According to r²SCAN+rVV10, ZrBr2Cl2 (P2/c) has a ΔH$_{f}$ of -1.9 eV atom⁻¹.

According to DFT (r2SCAN), Ir4SnSi3 (Pm) has a ΔH$_{f}$ of -0.5 eV atom⁻¹.